Simulation summary

Q: What does HSE give for a boron–oxygen defect pair (B_N–O_N) in h-boron nitride (at the measured lattice, charge 0, spin 1/2, about C1 symmetry, nucleus: B with 3 B at 1.55 to 1.58 Å, part of the defect and with the most spin) (remark: in a test radical the isotropic part was over 25% off the all-electron value)?
A: The principal ¹¹B hyperfine coupling constant of smallest magnitude is 6.27 MHz, the ¹¹B principal hyperfine component A2 (intermediate in magnitude) is 6.46 MHz, the boron-11 HFC principal value (largest in magnitude) is 79.3 MHz and the core polarisation term of the ¹¹B isotropic HFCC is -29.0 MHz.